{"formula": "LaIrGa₂Al₄", "sg": "P4/mmm, #123", "xc": "r²SCAN", "La-site Vzz [×10²¹ V/m²]": 9.48, "EFG asymmetry parameter η at the La site": 0.00, "La NQCC (absolute value) [MHz]": 47.2, "highest ν_NQR(La) [MHz]": 10.1, "Ga-site Vzz [×10²¹ V/m²]": -0.94, "EFG asymmetry parameter η at the Ga site": 0.00}
{"formula": "FeSc2VO6", "sg": "P1", "xc": "r2SCAN+U", "hole effective mass at 6° from the normal to the ac plane [m_e]": 5.3, "mh* at 5° from [101̄] [m_e]": 31}
{"formula": "C₁₂H₂₄N₂O₂", "sg": "P2₁/c, #14", "xc": "r2SCAN+rVV10", "N NQCC (absolute value) [MHz]": 4.32, "highest ν_NQR(N) [MHz]": 3.54}
{"formula": "Sr₃InN₃", "sg": "P6₃/m, #176", "xc": "r²SCAN", "∂Eg/∂p [meV/GPa]": 22.8, "calculated V(dE_g/dV) [eV]": -1.54, "calculated volume deformation potential of the minimum direct band gap [eV]": -1.25, "hydrostatic bulk modulus [GPa]": 67.8}
{"formula": "Ba₂PtAuAl₄", "sg": "Amm2, #38", "xc": "r²SCAN", "(ρλ)_max (worst transport axis) [×10⁻¹⁶ Ω m²]": 31.3}
{"formula": "C₂₄H₂₀AlCl₄P", "sg": "I4̄, #82", "xc": "r2SCAN+rVV10", "3p orbital population per Al atom (occupied states)": 1.5, "2p orbital population per C atom (occupied states)": 3.1, "3p orbital population per P atom (occupied states)": 2.6, "1s orbital population per H atom (occupied states)": 0.7, "mean energy of the filled hydrogen 1s states measured from the valence band edge [eV]": -4.90, "3p orbital population per Cl atom (occupied states)": 5.5}
{"formula": "CsPdRu₂O₈", "sg": "C2/m, #12", "xc": "r2SCAN shifted to the HSE06 gap", "refractive index for 589 nm light polarised parallel to the b-axis": 2.72, "refractive index for 589 nm light polarised at an angle of 20° to the a-axis": 2.12, "principal refractive index at 589 nm (axis inclined 33° to c)": 2.10}
{"formula": "Rb3Mg2CdCl9", "sg": "P-3m1", "xc": "r2SCAN+rVV10 shifted to the HSE06 gap", "refractive index in the long-wavelength limit": 1.70, "electronic contribution to the dielectric constant": 2.90, "refractive index at 589 nm": 1.72, "static electronic birefringence": 0.000, "optical birefringence at 589 nm": 0.000, "Abbe no.": 46}
{"formula": "La₄C₂F₅", "sg": "Immm, #71", "xc": "r²SCAN", "formation energy [eV/atom]": -2.79}
{"formula": "YZr₅Al₃", "sg": "P6₃/mcm, #193", "xc": "r²SCAN", "450 nm reflectance [%]": 52, "550 nm reflectance [%]": 51, "633 nm reflectance [%]": 49, "650 nm reflectance [%]": 51}
{"formula": "Zn₃V₂Si₄O₁₄", "sg": "C2/c, #15", "xc": "r2SCAN+U", "effective density of states in the valence band at 300 K [cm⁻³]": 4.7e+20, "valence-band separation Ev1 − Ev2 within the VBM spin channel [eV]": 0.07, "depth of the opposite-spin valence-band top below the VBM [eV]": 2.21}
{"formula": "MgTaTeO₆", "sg": "P3̄1c, #163", "xc": "r²SCAN", "Ta NQCC (absolute value) [MHz]": 1545, "highest ν_NQR(Ta) [MHz]": 331, "Te-site Vzz [×10²¹ V/m²]": 1.17, "EFG asymmetry parameter η at the Te site": 0.00, "O-site Vzz [×10²¹ V/m²]": 8.67, "EFG asymmetry parameter η at the O site": 0.49}
{"formula": "Mn₅As", "sg": "C2/m, #12", "xc": "r²SCAN", "average Bader charge of Mn [e]": 0.22, "average Bader charge of As [e]": -1.10}
{"formula": "PrFeSi2", "sg": "Cmcm", "xc": "r²SCAN", "N(EF) [per eV per atom]": 0.38}
{"formula": "Mn₂O₂Se", "sg": "I4/mmm, #139", "xc": "r²SCAN", "Mn 3d partial density of states at the Fermi level per eV per Mn atom": 0.22, "O 2p partial density of states at the Fermi level per eV per O atom": 0.14, "Se 4p partial density of states at the Fermi level per eV per Se atom": 0.36}
{"formula": "Fe₄Rh₄Ir₅", "sg": "I4/m, #87", "xc": "r²SCAN", "size of the spin moment per iron atom with spin-orbit interaction included [μ_B]": 3.19}
{"formula": "LaNi2Zn10", "sg": "Fmmm", "xc": "r²SCAN", "Ni NQCC (absolute value) [MHz]": 8.24, "highest ν_NQR(Ni) [MHz]": 4.39}
{"formula": "Y₂NiPt₄Al₃", "sg": "P4̄m2, #115", "xc": "r²SCAN", "N(EF) [per eV per atom]": 0.50}
{"formula": "MnFe₁₅", "sg": "Pm3̄m, #221", "xc": "r²SCAN", "volume per atom [Å³/atom]": 11.8}
{"formula": "MoN2F5", "sg": "Immm", "xc": "r2SCAN+U+rVV10", "4d orbital population per Mo atom (occupied states)": 3.1, "mean energy of the filled molybdenum 4d states measured from the valence band edge [eV]": -5.13, "2p orbital population per N atom (occupied states)": 3.0, "mean energy of the filled nitrogen 2p states measured from the valence band edge [eV]": -4.08, "2p orbital population per F atom (occupied states)": 5.4, "mean energy of the filled fluorine 2p states measured from the valence band edge [eV]": -4.14}
{"formula": "Pt₂AuSn₄", "sg": "R3̄m, #166", "xc": "r²SCAN", "elastic constant C11 [GPa]": 144, "elastic constant C12 [GPa]": 90.7, "elastic constant C13 [GPa]": 69.8, "elastic constant C33 [GPa]": 199, "elastic constant C44 [GPa]": 21.0, "elastic constant C14 [GPa]": -7.2}
{"formula": "SrCa2SnTe4", "sg": "P2/m", "xc": "GW (G0W0@r2SCAN)", "calculated energy band gap [eV]": 2.65}
{"formula": "C₁₃H₁₄N₂O₂", "sg": "P1̄, #2", "xc": "r2SCAN+rVV10", "average Bader volume per C atom [Å3]": 10.0, "average Bader volume per H atom [Å3]": 6.2, "average Bader volume per O atom [Å3]": 16.1, "average Bader volume per N atom [Å3]": 12.6}
{"formula": "C₁₂H₇Br₂N", "sg": "P2₁, #4", "xc": "r2SCAN+rVV10", "4p orbital population per Br atom (occupied states)": 5.0, "mean energy of the filled bromine 4p states measured from the valence band edge [eV]": -2.75}
{"formula": "BeB₁₂C₂", "sg": "R3̄m, #166", "xc": "r²SCAN", "K/μ": 1.27, "longitudinal sound velocity [km s⁻¹]": 13.9, "transverse acoustic velocity [km s⁻¹]": 8.61, "vm [km s⁻¹]": 9.50, "θ_Debye [K]": 1450, "glass limit of κ_lat [W/m-K]": 4.6}
{"formula": "ordered Pd₃In₀.₇₅Ga₀.₂₅", "sg": "P4/mmm, #123", "xc": "r²SCAN", "closest Pd–Ga contact distance [angstrom]": 2.71, "closest Pd–Pd contact distance [angstrom]": 2.71, "closest Pd–In contact distance [angstrom]": 2.82}
{"formula": "HfCo₈Zn₃", "sg": "P3m1, #156", "xc": "r²SCAN", "net magnetic moment μ [μB/atom]": 1.04}
{"formula": "NiCu₂Zn₂", "sg": "Cmmm, #65", "xc": "r²SCAN", "(ρλ)_max (worst transport axis) [×10⁻¹⁶ Ω m²]": 10.8}
{"formula": "Ni₆O₇", "sg": "P1̄, #2", "xc": "r2SCAN+U", "electron effective mass m* along a direction tilted 5° from the reciprocal axis b* [m_e]": 1.0, "me* (5° from [100]) [m_e]": 4.0}
{"formula": "Li₄GaRuO₆", "sg": "C2, #5", "xc": "r2SCAN + SOC", "magnetocrystalline anisotropy energy per unit volume [MJ/m³]": 0.58, "anisotropy energy E_ani [meV per magnetic atom]": 0.38}
{"formula": "KBaNbSe₄", "sg": "P2₁/m, #11", "xc": "r2SCAN+rVV10", "energy above the convex hull [meV per atom]": 0.0, "cohesion energy [eV/atom]": 4.47, "volumetric mass density [g/cm3]": 4.28}
{"formula": "EuLu₂Te₄", "sg": "P2/m, #10", "case": "151Eu Mössbauer parameters", "xc": "r2SCAN+rVV10", "isomeric shift of Eu referred to EuF₃ [mm/s]": -11.8, "Eu quadrupole coupling constant [mm/s]": -5.93, "Eu-site Vzz [×10²¹ V/m²]": -4.72, "EFG asymmetry parameter η at the Eu site": 0.38}